Task: estimate the r2SCAN meta-GGA result for Ti5MgN6 in C2/m, No. 12.
Answer: magnetization M 0.00 μ_B/atom

Task: estimate the r²SCAN+U result for stannous tungstate (SnWO4) in Pnna, No. 52.
Answer: magnetization M 0.00 μ_B/atom

Task: estimate the r²SCAN+rVV10 result for α-tin(II) sulfide.
Answer: magnetization M 0.00 μ_B/atom

Task: estimate the r2SCAN meta-GGA result for barium molybdate (BaMoO4) in I4_1/amd, No. 141.
Answer: magnetization M 0.00 μ_B/atom

Q: What does r²SCAN+U give for Cu2BiO4 in Imma, No. 74 (remark: the magnetic order is undecided)?
A: The magnetization M is 0.14 μ_B/atom.

Task: estimate the DFT (PBEsol) result for Nb6MgO16 in Cm, No. 8.
Answer: magnetization M 0.00 μ_B/atom

Task: estimate the r²SCANh result for Ti3SnO7 in P21/m.
Answer: magnetization M 0.00 μ_B/atom

Q: What does r²SCAN+rVV10 give for TmN in Fm-3m (remark: 4f moments left out)?
A: The magnetization M is 0.00 μ_B/atom.